bare Ru(0001), C atom (bonded to O and Co, and to 3 Ru of the surface) of intact adsorbed Co(CO)3(NO), coverage 0.99 per nm² by r2SCAN ΔSCF on r2SCAN+rVV10 geometries (remark: its lab check passed, but had no case like this; partly dissociated, with a bond stretched by over 18%) -> core-level C 1s binding energy (from the Fermi level, calibrated to one measured line) 285.45 eV
clean m-HfO2(001), C atom (bonded to 2 H, C and Zn, and to Hf of the surface) of intact adsorbed ZnEt2, coverage 0.95 per nm² by r2SCAN ΔSCF on r2SCAN+rVV10 geometries (remark: its lab check passed, but had no case like this; the surface is metastable, as it has a lower form) -> core-level C 1s binding energy (from the vacuum level of the adsorbate-free surface, calibrated to one measured line) 289.35 eV
α-cristobalite SiO2 (101) with a trimethylsiloxy grafting density of 2.4 nm⁻² and a surface OH density of 2.4 nm⁻², C atom (in C5H5F3O2; bonded to 2 C and O) of reacted trifluoroacetylacetone (enol) (turned into C6H8F3O2 (with CH3 from the slab, on Si)), coverage 0.61 per nm² by r2SCAN ΔSCF on r2SCAN+rVV10 geometries (remark: its lab check passed, but had no case like this; one of several forms of this termination; other products may be lower) -> core-level C 1s binding energy (from the vacuum level of the adsorbate-free surface, calibrated to one measured line) 291.35 eV
pristine molybdenum (110) substrate, C atom (in CH3Si; bonded to 3 H and Si) of reacted SiMeCl3 (split into CH3Si (on Mo) and 3 × Cl (on Mo)), coverage 0.89 per nm² by r2SCAN ΔSCF on r2SCAN+rVV10 geometries (remark: its lab check passed, but had no case like this; other products may be lower) -> core-level C 1s binding energy (from the Fermi level, calibrated to one measured line) 284.05 eV
Cl-capped Si(111) with Cl bonded 1:1 to the top-layer Si atoms, C atom (in C4H10AlO; bonded to 3 H and Al) of reacted AlMe2(OiPr) (split into C4H10AlClO (with Cl from the slab, with no bond to the surface) and CH3 (on Si)), coverage 0.87 per nm² by HSE06 ΔSCF on r2SCAN+rVV10 geometries (remark: its lab check passed, but had no case like this; other products may be lower) -> core-level C 1s binding energy (from the vacuum level of the adsorbate-free surface, calibrated to one measured line) 288.96 eV
bare (11-20) face of 4H-SiC, surface C atom (bonded to 3 Si, and to C of the adsorbate; 0.1 Å above the adsorbate-free surface's top heavy atom) beside intact adsorbed pyridine, coverage 0.93 per nm² by HSE06 ΔSCF on r2SCAN+rVV10 geometries -> core-level C 1s binding energy (from the vacuum level of the adsorbate-free surface, calibrated to one measured line) 289.24 eV, core-level C 1s binding-energy shift (relative to the substrate's own line) 1.34 eV
amorphous InGaZnO4 with 6.9 OH groups/nm², C atom (in C6H19N3OTa; bonded to 3 H and N; one of 6 alike) of the adsorbed product of the step O-Ta(NMe2)4* + H2O → O-Ta(NMe2)3(OH)* + HNMe2 (earlier: Ta(NMe2)5 binds at O-H and loses NMe2 as HNMe2), coverage 0.86 per nm² by PBEsol ΔSCF on r2SCAN+rVV10 geometries (remark: its lab check passed, but had no case like this; one small patch, and a learned potential made the glass; the surface is metastable, as it has a lower form; the product may have lower forms) -> core-level C 1s binding energy (from the vacuum level of the adsorbate-free surface, calibrated to one measured line) 290.07 eV
clean MgO(100), C atom (bonded to O and Mo, and to O of the surface) of intact adsorbed Mo(CO)6, coverage 0.71 per nm² by HSE06 ΔSCF on r2SCAN+rVV10 geometries (remark: its lab check passed, but had no case like this; a bond of the surface opens; less sure, as electrons probably drifted into a level that the hole pulls down) -> core-level C 1s binding energy (from the vacuum level of the adsorbate-free surface, calibrated to one measured line) 291.71 eV
bare AlN(10-10), C atom (in C6H14N; bonded to 3 H and C; C-C 1.54 Å; one of 2 alike) of the adsorbed product of the step SiH3(NiPr2) → SiH3* + NiPr2*, coverage 1.08 per nm² by HSE06 ΔSCF on r2SCAN+rVV10 geometries (remark: its lab check passed, but had no case like this; the product may have lower forms) -> core-level C 1s binding energy (from the vacuum level of the adsorbate-free surface, calibrated to one measured line) 289.81 eV
pristine tungsten (110) substrate, C atom (bonded to 2 H and 2 C) of intact adsorbed butanal, coverage 0.88 per nm² by r2SCAN ΔSCF on r2SCAN+rVV10 geometries (remark: its lab check passed, but had no case like this) -> core-level C 1s binding energy (from the Fermi level, calibrated to one measured line) 285.01 eV
hydroxylated (0001) surface of α-Al2O3 with a bridging OH density of 15.3 nm⁻², C atom (in a molecule with no bond to the surface; bonded to 3 H and N; one of 2 alike) of intact adsorbed 1,3-dimethylimidazol-2-ylidene, coverage 0.73 per nm² by PBEsol ΔSCF on r2SCAN+rVV10 geometries -> core-level C 1s binding energy (from the vacuum level of the adsorbate-free surface, calibrated to one measured line) 290.90 eV
clean (100) surface of germanium with p(2×2) ordering of buckled dimers, C atom (in C4H10Ga; bonded to 3 H and C; one of 2 alike) of reacted GaEt3 (split into C4H10Ga (on Ge) and C2H5 (on Ge)), coverage 0.78 per nm² by PBEsol ΔSCF on r2SCAN+rVV10 geometries (remark: its lab check passed, but had no case like this; other products may be lower) -> core-level C 1s binding energy (from the vacuum level of the adsorbate-free surface, calibrated to one measured line) 289.29 eV